At the r²SCAN with independent particles and r²SCAN's gap, at long wavelengths level, Ge1 H1 K1 Si1 in P-3m1, No. 164 shows an IPA birefringence Δn(0) in the static limit of 0.585 and a n(0) (IPA) of 2.88.
According to r²SCAN with independent particles and HSE06's gap, at long wavelengths, Hg3SnF6 in C2/m has an IPA birefringence Δn(0) in the static limit of 0.671 and a n(0) (IPA) of 2.04.
According to r²SCAN+rVV10 with independent particles and HSE06's gap, at long wavelengths, F2 O3 P4 Si2 in C2, No. 5 has an IPA birefringence Δn(0) in the static limit of 0.595 and a n(0) (IPA) of 2.23.
According to r²SCAN+rVV10 with independent particles and HSE06's gap, at long wavelengths, GeS2 in P42/nmc has an IPA birefringence Δn(0) in the static limit of 0.032 and a n(0) (IPA) of 2.41. In the lab, GeS2 (amorphous) shows a refractive index of 2.1635 (at 532 nm).
At the r²SCAN with independent particles and r²SCAN's gap, at long wavelengths level, monoclinic nickel diphosphide shows an IPA birefringence Δn(0) in the static limit of 1.041 and a n(0) (IPA) of 4.68.
According to r²SCAN+rVV10 with independent particles and r²SCAN+rVV10's gap, at long wavelengths, demicheleite-(I) (BiSI) in Pnma has an IPA birefringence Δn(0) in the static limit of 0.415 and a n(0) (IPA) of 3.12.
According to r²SCAN+rVV10 with independent particles and HSE06's gap, at long wavelengths, C1 Cu1 Li1 O3 in Cmcm, No. 63 has an IPA birefringence Δn(0) in the static limit of 0.233 and a n(0) (IPA) of 1.87.
At the r²SCAN+rVV10 with independent particles and r²SCAN+rVV10's gap, at long wavelengths level, Bi1 Cs2 Ga1 H2 in Imm2, No. 44 shows an IPA birefringence Δn(0) in the static limit of 0.609 and a n(0) (IPA) of 2.63.
At the r²SCAN+rVV10 with independent particles and HSE06's gap, at long wavelengths level, gallium(II) oxide (GaO) in Cmc21, No. 36 shows an IPA birefringence Δn(0) in the static limit of 0.167 and a n(0) (IPA) of 1.96.
According to r²SCAN with independent particles and r²SCAN's gap, at long wavelengths, Ag1 As2 H1 Sr2 in P3m1, No. 156 has an IPA birefringence Δn(0) in the static limit of 0.863 and a n(0) (IPA) of 3.40.
At the r²SCAN+rVV10 with independent particles and HSE06's gap, at long wavelengths level, Ba1 O6 Te2 in P312, No. 149 shows an IPA birefringence Δn(0) in the static limit of 0.140 and a n(0) (IPA) of 2.04.
At the r²SCAN with independent particles and HSE06's gap, at long wavelengths level, β-niobium(V) oxynitride shows an IPA birefringence Δn(0) in the static limit of 0.212 and a n(0) (IPA) of 2.90.